First-principles data

crystal; system; theory; remark; reaction energy for dissociation at 0 K [eV]
gas-phase dissociation Si(OtBu)2⁺ → Si(OtBu)⁺ + OtBu; -; ωB97M-V//ωB97X-D3(BJ); not checked against measurements; 2.58
fragmentation pathway [CHI]⁺ → CI + [H]⁺ (gas phase); -; ωB97M-V//ωB97X-D3(BJ); not checked against measurements; 8.34
the gas-phase dissociation NEt⁺ (rearranged) → H2CN + CH3⁺; parent molecule: ethylnitrene; ωB97M-V//ωB97X-D3(BJ); not checked against measurements; 3.82
gas-phase dissociation SnEt2Cl2⁺ → SnEt2Cl⁺ + Cl; -; ωB97M-V//ωB97X-D3(BJ); not checked against measurements; 1.74
splitting of a free, rearranged MoHF5⁺ ion into neutral MoF5 and a singly charged hydrogen cation; -; ωB97M-V//ωB97X-D3(BJ); not checked against measurements; 6.63
the gas-phase dissociation GeMe⁺ → Ge⁺ + CH3; -; ωB97M-V//ωB97X-D3(BJ); not checked against measurements; 3.37
gas-phase dissociation ZrPhCl3⁺ → ZrPhCl2 + Cl⁺; -; ωB97M-V//ωB97X-D3(BJ); not checked against measurements; 9.14
the gas-phase dissociation MoMeF4⁺ → MoF4 + CH3⁺; -; ωB97M-V//ωB97X-D3(BJ); "not checked against measurements; a ground state's spin is unsure"; 2.16
gas-phase dissociation Al(SiMe3)Cl⁺ (rearranged) → AlCl⁺ + SiMe3; -; ωB97M-V//ωB97X-D3(BJ); "not checked against measurements; unsure, as CCSD(T) disagrees"; 4.60
Ru(OH)4⁻(g) → Ru(OH)3(g) + OH⁻(g); -; ωB97M-V//ωB97X-D3(BJ); not checked against measurements; 3.67
gas-phase dissociation Sn(SiMe3)Cl3⁺ → SnCl3 + SiMe3⁺; -; ωB97M-V//ωB97X-D3(BJ); not checked against measurements; 0.18
the gas-phase dissociation Mo(O)Et⁻ → MoO⁻ + C2H5; -; ωB97M-V//ωB97X-D3(BJ); "not checked against measurements; a ground state's spin is unsure"; 2.54
gas-phase dissociation SnCl3(OSiMe3)⁺ → SnCl2(OSiMe3) + Cl⁺; -; ωB97M-V//ωB97X-D3(BJ); not checked against measurements; 7.30
splitting of a free, rearranged NiCl2(C2H4)⁺ ion into neutral NiCl(C2H4) and a singly charged chlorine cation; -; ωB97M-V//ωB97X-D3(BJ); not checked against measurements; 6.27
the gas-phase dissociation GeMe2⁺ → GeMe⁺ + CH3; -; ωB97M-V//ωB97X-D3(BJ); not checked against measurements; 1.79
gas-phase dissociation IrCp(C2Me2)⁻ → Ir(C2Me2) + Cp⁻; C2Me2: 2-butyne; ωB97M-V//ωB97X-D3(BJ); not checked against measurements; 3.16
gas-phase dissociation NiCp2⁻ (rearranged) → NiCp + Cp⁻; -; ωB97M-V//ωB97X-D3(BJ); not checked against measurements; 2.23
gas-phase fragmentation of the SiCl anion to Cl⁻ and neutral Si; -; ωB97M-V//ωB97X-D3(BJ); not checked against measurements; 1.99
removal of one neutral iodine atom from gaseous SnBr3I⁻ to leave SnBr3⁻; -; ωB97M-V//ωB97X-D3(BJ); not checked against measurements; 0.90
formation of separated SO2(OH)⁻ and OH from the weakly bound fragment complex H2SO4⁻ in the gas phase; parent molecule: sulfuric acid; ωB97M-V//ωB97X-D3(BJ); not checked against measurements; 2.38
reaction NiCl⁺(g) → Ni(g) + Cl⁺(g); -; ωB97M-V//ωB97X-D3(BJ); "not checked against measurements; the double hybrid and the other functionals disagree"; 7.77
the gas-phase dissociation PCl2(OEt)⁻ → PCl(OEt)⁻ + Cl; -; ωB97M-V//ωB97X-D3(BJ); not checked against measurements; 3.31
reaction SnF3Br⁺(g) → SnF2Br⁺(g) + F(g); -; ωB97M-V//ωB97X-D3(BJ); not checked against measurements; 2.27
the gas-phase dissociation AlH(NHtBu)⁻ → Al(NHtBu) + H⁻; -; ωB97M-V//ωB97X-D3(BJ); not checked against measurements; 1.97
the gas-phase dissociation GaBrI⁻ → GaBr + I⁻; -; ωB97M-V//ωB97X-D3(BJ); not checked against measurements; 1.08
gas-phase dissociation Nb(NtBu)F⁺ → NbF⁺ + NtBu; -; ωB97M-V//ωB97X-D3(BJ); not checked against measurements; 5.60
splitting of Nb(OH)3⁺ in vacuum into neutral Nb(OH)2 and the OH cation; -; ωB97M-V//ωB97X-D3(BJ); not checked against measurements; 11.22
gas-phase dissociation SiH2(iPr)⁺ → SiH(iPr)⁺ + H; -; ωB97M-V//ωB97X-D3(BJ); not checked against measurements; 3.83
gas-phase fragmentation [C2F5I]⁺ → [CF2I]⁺ + CF3; parent molecule: pentafluoroiodoethane; ωB97M-V//ωB97X-D3(BJ); not checked against measurements; 1.83
Zr(NH2)2⁻(g) → Zr(NH2)(g) + NH2⁻(g); -; ωB97M-V//ωB97X-D3(BJ); "not checked against measurements; a ground state's spin is unsure"; 4.06
the gas-phase dissociation MoClBr4⁻ → MoBr4⁻ + Cl; -; ωB97M-V//ωB97X-D3(BJ); not checked against measurements; 3.05
the gas-phase dissociation TiOF⁺ → TiF + O⁺; -; ωB97M-V//ωB97X-D3(BJ); not checked against measurements; 12.53